Simulation summary

When amorphous Hf0.9La0.1O1.95 on 4H-SiC is calculated with r2SCAN with hybrid band edges (remark: a learned potential made the glass; this method failed a lab check: barrier for electrons), the ΔE_c (Hf0.9La0.1O1.95 relative to 4H-SiC) is 0.77 eV.

We ran r²SCAN on a TaPd3/Ge(110) stack and found that its interface energy E_int is 0.59 J/m².

We ran r2SCAN with HSE06 band edges on a Co2Si/GaP(001) stack (remark: this method failed a lab check: a barrier's change between two contacts on one III–V crystal; this method failed a lab check: a barrier's change between two nitrides or other such compounds on Si or Ge) and found that its Schottky barrier height for electrons is 1.36 eV and its Schottky barrier height for holes is 0.87 eV.

We ran dielectric-dependent PBE0 on amorphous La0.9Tm0.1O1.5 on 4H-SiC (remark: a learned potential made the glass; 4f levels left out) and found that its calculated insulator band gap is 5.082 eV.